Calculated properties

Q: What does r2SCAN give for a Zn atom (bonded to 4 O at 1.88 to 2.04 Å) in a-Ga-Zn-O (cation ratio Ga:Zn = 1:5) (defect-free quenched configuration #4) (remark: such values missed their lab check; a learned potential made the glass)?
A: The quadrupole coupling C_Q of ⁶⁷Zn is 24.3 MHz and the field-gradient asymmetry η is 0.21.